First-principles data

Task: estimate the r2SCAN+rVV10 result for one adsorbed O atom on an Cu(100) substrate (remark: not checked against measurements).
Answer: E_ads (vs. isolated atom, negative = bound) -5.137 eV

Q: What does r²SCAN give for Si on Al's site next to a vacancy of Al in wurtzite AlN (space group P63mc) (in the lowest form on its migration path) (remark: a rival form or path lies close; not checked against measurements)?
A: The lowest principal value of the defect elastic dipole, q = -2, Fermi energy at the valence-band maximum (expansion positive) is -11.9 eV, the intermediate principal value of the elastic dipole tensor (positive = expansive) for charge state -2, Fermi level at the VBM is 10.6 eV and the elastic dipole tensor, max. principal value (q = -2, E_F at VBM, > 0 for expansion) is 10.7 eV.

Q: What does PBEsol give for the clean W-terminated WC(0001) surface with an adsorbed Pd_5 cluster (unreacted with the surface) (remark: the same calculation in r2SCAN+rVV10 missed its lab check; a larger cell may hold a lower, longer shape)?
A: The energy of the heaped or upright form less the flat-lying form is 2.01 eV.

Q: What does HISS give for one N atom replacing one O atom in amorphous In-Zn oxide (In:Zn atomic ratio 1:3) (fourfold oxygen site, bonds of 1.93, 1.96 and 2.19 Å to Zn and 2.17 Å to In before defect formation) (remark: a learned potential made the glass; not checked against measurements, and a related check on crystals missed; a single hole may be bound too weakly; one site in one model)?
A: The E_c − ε(+/0) is 0.98 eV, the E_c − ε(0/-) is 0.83 eV, the ε(+/0) − E_v is 1.98 eV and the ε(0/-) − E_v is 2.13 eV.

Q: What does harmonic transition-state theory on rev-vdW-DF2 give for the reaction C2H4* → 2 CH2* on W(110) (remark: this method missed its lab check on barriers)?
A: The lg(k_fwd/s⁻¹) at 200 °C is 5.3, the lg(k_fwd/s⁻¹) at 300 °C is 6.7, the lg(k_fwd/s⁻¹) at 400 °C is 7.7, the log10 of the site-normalized backward rate constant in s⁻¹ at unit coverages, 300 °C is 1.7 and the common logarithm of the reaction probability per molecule striking the surface from the gas at 300 °C is 0.0.

Q: What does PBE0-D3(BJ) on r2SCAN+rVV10 geometries give for the reaction Si-N + CH3OH → Si-OCH3 + H-N of one molecule with one Si-N bond in a-SiCN:H (39 at.% H, Si₃₆N₂₂C₂₈H₅₄) (one 1.77 Å Si–N linkage selected for low TS energy, attack at the Si center bearing 2 N and 2 C, leaving N carrying 1 H and 2 Si at 116° and 118° to the linkage) (remark: not checked against measurements; the glass is a bond-switching model)?
A: The energy of the pre-reaction complex relative to the gas-phase molecule and the bare glass is -0.56 eV.

Q: What does harmonic transition-state theory on RPBE//rev-vdW-DF2 give for the reaction Ru(CH2CHCHCH2)(PhEt)* → Ru(cyclo[C(CHCH3)CHCHCHCHCH])(CH2CHCHCH2)* + H* on Ru(0001) precovered with 7.5 NH per nm² (1.59 nm² cell, PhEt: ethylbenzene) (remark: may be too fast, as any rise to the separated fragments isn't counted)?
A: The log10 γ (reaction probability per gas-phase collision with the surface, no blocking by the layer, 300 °C) is -32.6.

Task: estimate the CCSD(T)//ωB97X-D3(BJ) result for the gas-phase dissociative electron attachment e⁻ + InMe3(CO) → InMe2(CO) + CH3⁻ (remark: not checked against measurements).
Answer: 0 K thermochemical threshold energy 2.73 eV

Task: estimate the HSE06-D3(BJ)//r2SCAN+rVV10 result for the etch reaction LaF3(s) + DME(g) → LaF3(DME)(g) (DME = 1,2-dimethoxyethane) of solid LaF₃ (space group P-3c1) (remark: only r2SCAN+rVV10 has a lab check's verdict).
Answer: overall ΔE per removed atom 2.98 eV

Task: estimate the optB86b-vdW result for a 3-layer stack of GaSe in AbbA BccB AbbA stacking (stacking notation starts at the bottom, capitals mark anions) (remark: not checked against measurements).
Answer: lattice constant a (taken from the isolated layer and kept fixed) 3.773 Å, interlayer adhesion energy per interface 18.71 meV/Å², ΔV (top vacuum − bottom vacuum) 0.0 mV and vertical electric polarisation P_2D (upwards taken as positive) 0.000 pC/m

Q: What does rev-vdW-DF2 give for the reaction SiBrCl2* → SiCl2* + Br* on Si-terminated Mo5Si3(110) (remark: not checked against measurements)?
A: The reaction energy at infinite separation of the adsorbed species is -0.98 eV.

Q: What does optB88-vdW//rev-vdW-DF2 give for SiBr₃/TiSi(210) (Si termination, lattice parameters b < c < a) (remark: the same calculation in rev-vdW-DF2 missed its lab check; some starts fell apart, so it may be short-lived)?
A: The E_form (ref. HBr(g), SiH₄(g), H₂(g)) is -4.33 eV.